Simulation summary

compound & symmetry & theory & remark & energy of mixing ΔE_mix (reference states: Sc2Si2O7 and Y2Si2O7, both in space group C2/m) [meV per atom] \\
\hline
YScSi2O7 & C2 & PW91 & doubtful: it includes the strain energy of another functional's geometry & 0.655 \\